{"compound": "WSeTe", "space_group": "P63mc", "method": "r2SCAN+rVV10", "polycrystalline shear modulus in the Voigt-Reuss-Hill approximation [GPa]": 36.06, "Hill-averaged Young's modulus [GPa]": 86.07, "single-crystal elastic constant C11 [GPa]": 169.6, "single-crystal elastic constant C12 [GPa]": 32.14, "single-crystal elastic constant C13 [GPa]": 11.65}
{"compound": "TaTiSi4", "space_group": "Amm2", "method": "PET-OMat-S (machine-learned potential)", "cell volume per atom [A^3/atom]": 14.7}
{"compound": "CaZn5O6", "space_group": "P31m", "method": "rigid-ion Morse (force field)", "polycrystalline shear modulus in the Voigt-Reuss-Hill approximation [GPa]": 31.06, "Hill-averaged Young's modulus [GPa]": 86.43, "single-crystal elastic constant C11 [GPa]": 183.1, "single-crystal elastic constant C12 [GPa]": 125.2, "single-crystal elastic constant C13 [GPa]": 111.6, "single-crystal elastic constant C33 [GPa]": 146.9}
{"compound": "V2TaMoP4", "space_group": "P-6m2", "system": "-1% (0001) biaxial strain", "method": "PET-MAD-S 1.6 (machine-learned potential)", "cell volume per atom [A^3/atom]": 14.0}
{"compound": "CoNiCu2", "space_group": "Pmm2", "system": "+1% axial strain in the [001] direction", "method": "GGA-PBE", "N(E) within ~0.2 eV of EF [states/eV per atom]": 0.992, "Fermi-surface average of vF [10⁵ m/s]": 2.602, "electron spin polarization in an energy window around EF [%]": -61.12, "largest on-site spin moment [μB]": 1.669, "E_strain [meV atom⁻¹]": 0.636, "σ_uniaxial (tensile > 0) [GPa]": 2.134}
{"compound": "Ga3Al2N5", "space_group": "R3m", "system": "-0.75% (0001) biaxial strain", "method": "r2SCAN meta-GGA", "lattice constant a [Å]": 3.124, "c-axis length [Å]": 38.68, "crystallographic density Dx [g/cm³]": 5.077, "avg. NN distance rNN [Å]": 1.909, "distance from gallium to the closest atom in its first coordination shell [Å]": 1.926, "maximum distance from Ga to its first-shell neighbors [Å]": 1.960}
{"compound": "GaS", "system": "sheet, constrained to the GaSe lattice", "method": "GGA-PBEsol", "electron affinity χ [eV]": 4.49}
{"compound": "elpasolite Cs2KInF6", "space_group": "Fm-3m", "system": "+1.5% shear strain between [110] and [001]", "method": "PET-MAD-S 1.6 (machine-learned potential)", "E_strain [meV atom⁻¹]": 0.151, "shearing stress [GPa]": 0.173}